Simulation summary

| Crystal | Case | Method | Remark | Result |
|---|---|---|---|---|
| La on Si's site near the interface of nitrided SiO2 on the polar faces of 4H-SiC | 2.9 Å into the 4H-SiC from interface 1, the Si face, (0001), of 4H-SiC against nitrided SiO2 | HSE06 hybrid DFT | one site in one model; a metastable level | defect level (+2/+1) above E_V of 4H-SiC 0.53 eV; defect level (+1/0) above E_V of 4H-SiC 0.39 eV |
| an O vacancy with added 2 H near the interface of Al2O3 on 4H-SiC(0001) | 0.8 Å into the amorphous Al2O3 from interface 1, the Si face, (0001), of 4H-SiC against Al2O3 | HISS | one site in one model; one charge is only metastable; the passivant doesn't stay bonded at the defect; the same calculation in HSE06 missed its lab check | defect level (+3/+2) above E_V of 4H-SiC -0.60 eV |